An O atom (bonded to C, and to Ti of the surface; O-C 1.18 Å, O-surface Ti 2.25 Å; one of 2 alike) of intact adsorbed tricarbonyl(1,3-cyclohexadiene)ruthenium on pristine TiN(100) (adsorbed at a surface density of 0.86 × 10¹⁴ per cm²) was studied in r²SCAN ΔSCF on r²SCAN+rVV10 geometries (remark: not checked against measurements), where its core-level O 1s binding-energy shift (relative to O bonded to C in gaseous Ru(chd)(CO)3, after adding the adsorbate-free surface's work function) equals -3.10 eV, its initial-state part of the O 1s shift (relative to O bonded to C in gaseous Ru(chd)(CO)3, after adding the adsorbate-free surface's work function) equals -0.76 eV and its final-state (screening) part of the O 1s shift (relative to O bonded to C in gaseous Ru(chd)(CO)3, after adding the adsorbate-free surface's work function) equals -2.34 eV. Within RPBE, atomic F adsorbed on the clean NiAl(110) surface (adsorbate surface density 1.08 × 10¹⁸ m⁻²) is found to have a minimum F-Al distance between adsorbate F and surface Al of 1.71 Å. An O atom (bonded to 4 In at 2.04 to 2.48 Å) in In₂O₃ with an amorphous structure (quenched sample no. 2, free of defects) was studied in LAK on r²SCAN geometries (remark: such values missed their lab check; a learned potential made the glass), where its electric quadrupole coupling constant C_Q of the O-17 nucleus equals 3.46 MHz. Within rev-vdW-DF2//r²SCAN+rVV10, SiMe3Cl adsorbed on hydroxylated monoclinic HfO2(-111), with 2.3 terminal OH and 2.3 bridging OH per nm² (coverage 0.76 per nm², reacted: split into SiC3H9 (on O) and Cl (on Hf), 1 Si-Cl bond opened) (remark: not checked against measurements; other products may be lower) is found to have a reactive adsorption energy E_ads vs. gas-phase adsorbate (more negative = stronger binding) of -1.59 eV. Within rev-vdW-DF2, the elementary step Al(CH₃)F₂* + * → Al(CH₃)F* + F* on Mo(111) (remark: this method missed its lab check) is found to have an intrinsic activation energy of the surface step, from the adsorbed reactant of 0.82 eV and an apparent activation energy relative to the gas-phase reactant of -2.19 eV. the gas-phase dissociative ionization e⁻ + MoCl4(OiPr) → MoCl4⁺ + OiPr + 2 e⁻ was studied in B2GP-PLYP-D3(BJ)//ωB97X-D3(BJ) (remark: not checked against measurements), where its thermodynamic threshold (T = 0 K) equals 11.34 eV. The Siᵢ defect in YSi (Cmcm) (in an interstitial hole (non-split), lowest formation energy among the sites found) was studied in r²SCAN + dilute-defect thermodynamics with r²SCAN vibrations (remark: not checked against measurements; uses lower magnetic states in which it wasn't relaxed), where its log10 of the equilibrium defect concentration per lattice site at 400 °C in the stoichiometric crystal equals -22.3, its log10 of the equilibrium defect concentration per lattice site at 400 °C with 0.2 at.% excess Si equals -14.3 and its log10 of the equilibrium defect concentration per lattice site at 400 °C with 0.2 at.% excess Y equals -34.8. Within transition-state theory on r²SCAN+rVV10, one He atom on free-standing monolayer h-BN with a six-atom hole (one ring) whose 6 rim atoms each carry one H (remark: not checked against measurements; rough, by a factor of ten or more; no tunnelling) is found to have a log10 of the permeation rate per pore in s⁻¹ from the gas at 1 bar and 25 °C of -1.7, a log10(A/s⁻¹) for barrier crossing through the sheet, per pore, from the gas at 1 bar and 25 °C of 6.6, a log10 of the permeation rate per pore in s⁻¹ from the gas at 1 bar and 400 °C of 3.2 and a log10(A/s⁻¹) for barrier crossing through the sheet, per pore, from the gas at 1 bar and 400 °C of 6.9. a single adatom of Ru on W(110) with one quarter of its top-layer sites taken by In was studied in r²SCAN+rVV10 (remark: the added element's arrangement is assumed), where its adatom–surface-atom exchange energy equals -0.574 eV. The F_N-B_Ga associate in hexagonal GaN (charge 0, C3v symmetry, local vibrational mode: the 3rd highest of 5) was studied in PBEsol at r²SCAN's lattice (remark: may lie within the host's longitudinal optical band), where its harmonic vibrational frequency equals 762 cm⁻¹. The reaction [C6H5N]H* + Hf(NMe2)4 → [C6H5N]Hf(NMe2)3* + HNMe2 (Hf(NMe2)4 = tetrakis(dimethylamido)hafnium) at a full inhibitor layer of aniline (bound by aniline + OH* → C6H6N* + H2O; 3.9 per nm²) on amorphous Ta₂O₅ surface bearing 4.7 OH groups per nm² (lateral cell area 1.27 nm², under 10 Pa of gas) was studied in transition-state theory on r²SCAN+rVV10 (remark: not checked against measurements; from a constrained structure, not a true saddle; one patch of a glass that a learned potential made; the slab has a lower form; with estimated vibrations), where its log10 of the net rate per site in s⁻¹ at 150 °C, for this reaction in the absence of competing ones equals -16.5, its log10 of the net rate per site in s⁻¹ at 250 °C, for this reaction in the absence of competing ones equals -14.6 and its log10 of the net rate per site in s⁻¹ at 350 °C, for this reaction in the absence of competing ones equals -13.3. Within r²SCAN+rVV10, an inhibitor layer of butyltrihydroxysilane (bound by Si(nBu)(OH)3 → SiC4H11O3* + ½ H2) on Cu (111), bare (slab cell with a surface area of 1.48 nm²) (remark: this method missed its lab check on layers' densities and losses) is found to have a differential adsorption reaction energy per molecule, 4 → 4.7 molecules/nm² (negative = exothermic) of -1.56 eV, a differential adsorption reaction energy per molecule, 4.7 → 5.4 molecules/nm² (negative = exothermic) of -1.21 eV and a differential adsorption reaction energy per molecule, 5.4 → 6.1 molecules/nm² (negative = exothermic) of 2.54 eV. Within ωB97X-D3(BJ), gaseous CaH (name: calcium monohydride) is found to have a zero-point energy of 0.082 eV and a harmonic vibrational frequency of 1324 cm⁻¹. Within HSE06 on r²SCAN geometries, a Ga atom (bonded to 4 O; 3.39 Å from the defect) at an O vacancy (charge +2; the missing O was bonded to 2 In and 1 Ga; nearest metals In at 1.9 Å, In at 2.5 Å, Ga at 2.7 Å, Ga at 3.4 Å and In at 3.8 Å) in amorphous InGaZnO4 of low density (4.75 g/cm³) (remark: such values missed their lab check; a learned potential made the glass) is found to have a quadrupole interaction constant C_Q of the ⁷¹Ga nucleus of -17.2 MHz. Within LAK on r²SCAN geometries, an O atom (bonded to 1 In and 2 Ga at 1.85 to 2.10 Å) (the higher in coupling of 2 such) in amorphous indium gallium zinc oxide with an atomic ratio of In:Ga:Zn = 1:2:1 (quenched sample no. 2, free of defects) (remark: such values missed their lab check; a learned potential made the glass) is found to have an electric quadrupole coupling constant C_Q of the O-17 nucleus of 4.89 MHz. Within optB86b-vdW on r²SCAN geometries, tungsten diffusing by the vacancy mechanism in Ta₂AlC (P6₃/mmc) (Al-site substitutional–vacancy pair, vacancy also on the Al site) (remark: not checked against measurements; activation energies built on it missed their lab check) is found to have an in-plane migration barrier, (001) plane of 1.39 eV and a highest transition-state energy among the impurity hops, referenced to the ground-state impurity–vacancy complex of 1.39 eV. SiCl₄ on the fully Si–Cl terminated Si(111) surface (molecular adsorption, coverage 0.87 nm⁻²) was studied in r²SCAN+rVV10 (remark: not checked against measurements), where its adsorbate binding energy Eb (more negative = stronger binding) equals -0.30 eV. the gas-phase dissociative electron attachment e⁻ + SiMe3Et → SiMe3 + C2H5⁻ was studied in B2GP-PLYP-D3(BJ)//ωB97X-D3(BJ) (remark: not checked against measurements), where its thermodynamic threshold (T = 0 K) equals 4.02 eV. Within HSE06 at r²SCAN's lattice, N on C's site next to interstitial O in 4H-SiC (P63mc) (4H polytype, charge +1, Cs symmetry) is found to have an O-C bond distance at the defect site of 1.408 Å and a mean N–Si distance (defect N to 3 Si neighbours) of 1.842 Å. A Ga atom (neighbours O at 1.86, 1.86 and 1.87 Å; H at 1.59 Å; nearest metal In at 3.06 Å; 1.59 Å from the defect) at an O vacancy holding one H (charge -1; as H on metal; the missing O was bonded to 1 In, 1 Ga and 1 Zn; nearest metals Ga at 1.6 Å, In at 2.2 Å, Zn at 2.9 Å, In at 3.3 Å and In at 3.5 Å) in amorphous indium gallium zinc oxide with an atomic ratio of In:Ga:Zn = 5:1:6 was studied in HSE06 ΔSCF on r²SCAN geometries (remark: not checked against measurements; a learned potential made the glass; it may ionize in a larger cell; metals trap two of the electrons, and in HSE06 such forms are almost never as stable as charge +1; without the cell's charged background, about 0.2 eV higher per unit of positive charge), where its Ga 2p chemical shift in binding energy, referenced to the average of all Ga sites in the defect-free film equals 0.05 eV. a shorted capacitor of wurtzite AlN (0001) between RuO2-ended SrRuO3(001) electrodes (8 cation planes thick, cubic perovskite SrRuO3 strained to fit the film, single domain) was studied in TASK on r²SCAN+rVV10 geometries (remark: the same calculation in HSE06 missed its lab check; an electrode reconstructed; an interface reacted; sensitive to spin), where its n-type Schottky barrier with polarisation pointing away from the interface equals 4.12 eV, its electron Schottky barrier height with polarization pointing toward the interface equals 3.19 eV, its hole Schottky barrier height with polarization pointing away from the interface equals 1.87 eV and its hole Schottky barrier height with polarization pointing toward the interface equals 2.79 eV. gaseous Si(OEt)4 (name: tetraethoxysilane (TEOS)) was studied in ωB97X-D3(BJ), where its net Hirshfeld charge on the Si atom equals 0.54 e and its Hirshfeld charge on each ethoxo ligand equals -0.14 e. Within rev-vdW-DF2, Ir_2 cluster supported on a WSe₂ monolayer (unreacted adsorbed state) (remark: the same calculation in r2SCAN+rVV10 missed its lab check; rests on an intact structure that is metastable against reacting with the surface; its magnetic state differs between methods; the flat form isn't level) is found to have an energy of the heaped or upright form less the flat-lying form of -0.17 eV. Within ωB97M-V//ωB97X-D3(BJ), the gas-phase dissociation SnMe3(CH2tBu) → SnMe3 + CH2tBu (remark: not checked against measurements) is found to have a bond dissociation energy (BDE) at 0 K of 2.91 eV.